Simulation summary

compound & symmetry & system & functional & volume [Å³/atom] \\
\hline
C15 ScAl2 & #227 & (001) biaxial strain, ε = +3% & PET-OMat-S (machine-learned potential) & 19.1 \\
InGaPAs & #156 & (0001) biaxial strain, ε = -1.6% & MACE-MPA-0 (machine-learned potential) & 24.7 \\